First-principles data

intermetallic Ti2Co3Al (space group P4/mmm, tetragonal)
functional: GGA-PBEsol
density of states within about 0.4 eV of the Fermi level: 0.835 states/eV per atom
spin polarisation near the Fermi level: 18.88 %
largest spin moment on one atom: 0.919 μB

TaIr2Cu (space group I4/mmm)
functional: N12
density of states within about 0.4 eV of the Fermi level: 0.557 states/eV per atom